Simulation summary

1. m-hafnium dioxide, complex formed by C on the O site and Ta on the Hf site, defect charge +3, O site with CN = 3, host d(O–Hf) = 2.04–2.14 Å: r²SCAN Bader charge of one Hf atom 3.1 Å from the defect center 2.65 e, Bader charge of one Hf atom 3.2 Å from the defect center 2.63 e, Bader charge of one Hf atom 3.3 Å from the defect center 2.60 e, Bader charge of one O atom 3.4 Å from the defect center -1.32 e, Bader charge of one O atom 3.8 Å from the defect center -1.29 e, Bader charge of one O atom 3.9 Å from the defect center -1.35 e